MnTcSrP2 (I-4m2, #119) by r²SCAN => worst-axis resistivity scaling figure of merit ρ0 × λ 56.5 ×10⁻¹⁶ Ω m², transport spin polarization -12 %
RhMgY (P-62m, #189) by r²SCAN => worst-axis resistivity scaling figure of merit ρ0 × λ 20.4 ×10⁻¹⁶ Ω m²
In4AgBa5 (P4/mmm, #123) by r²SCAN => worst-axis resistivity scaling figure of merit ρ0 × λ 38.0 ×10⁻¹⁶ Ω m²
PtCu3O6 (P1, #1) by r2SCAN+U => worst-axis resistivity scaling figure of merit ρ0 × λ 354 ×10⁻¹⁶ Ω m²